First-principles data

Crystal  Case  Functional  Remark  Result
GaN with 16.7% cation-site In doping in the layered-hexagonal (h-BN-type) phase, layers held planar  epitaxially strained to the (0001) plane of the wurtzite phase at -1% biaxial strain, single Ga40In8N48 SQS  PBEsol  not checked against measurements  a-axis lattice parameter 3.208 Å; c-axis lattice constant 5.359 Å
ZnO with 4.17% cation-site Co doping in the layered-hexagonal (h-BN-type) phase, layers held planar  0 GPa, Zn46Co2O48 quasirandom supercell, single configuration  r²SCAN+rVV10  not checked against measurements  a-axis lattice parameter 3.413 Å; c-axis lattice constant 4.441 Å
NaCl-type MgO–CaO superlattice with (111) orientation  space group R-3m, 2 then 2 cation planes repeated, stress-free, pseudocubic axes c ≥ b ≥ a  PBEsol  not checked against measurements  cell length a 4.500 Å; b-axis lattice constant 4.500 Å; c lattice parameter 4.500 Å; V_f.u. 22.78 Å³; largest deviation of α, β or γ from 90° 0.1 °
Be-Sn co-doped h-BN-like AlN (25% Be, 25% Sn of cation sites), constrained to be planar  0 GPa, Al24Be12Sn12N48 quasirandom supercell, single configuration  PBEsol  not checked against measurements  a-axis lattice parameter 3.273 Å; c-axis lattice constant 4.583 Å
perovskite-phase CaTiO3 with 1 zinc and 2 tantalum co-substituted for titanium in every 8 formula units  most stable configuration found, fully relaxed, P1 symmetry, pseudocubic a ≤ b ≤ c  r²SCAN+rVV10  not checked against measurements  cell length a 3.833 Å; b-axis lattice constant 3.847 Å; c lattice parameter 3.859 Å; V_f.u. 56.89 Å³; average inter-octahedral bond angle at the shared anions 152.1 °; largest deviation of α, β or γ from 90° 1.4 °
Y-substituted Zn0.67Mg0.33O in the zinc blende structure, 12.5% of cation sites, charge-balanced by empty cation sites (6.25% of cation sites)  0 GPa, Zn23Mg16Y6O48 quasirandom supercell, single configuration  LDA  not checked against measurements  a-axis lattice parameter 4.536 Å
HfO2 (polar orthorhombic, No. 29) doped with Mg and Ta on 3.12% and 6.25% of the cation sites respectively  0 GPa, Hf29Ta2MgO64 quasirandom supercell, single configuration  r2SCAN  not checked against measurements  a-axis lattice parameter 5.241 Å; b lattice parameter 5.016 Å; c-axis lattice constant 5.051 Å
ZnS with 41.7% cation-site Mg doping in the layered-hexagonal (h-BN-type) phase, layers held planar  0 GPa, Zn28Mg20S48 quasirandom supercell, single configuration  PBEsol  not checked against measurements  a-axis lattice parameter 4.091 Å; c-axis lattice constant 5.469 Å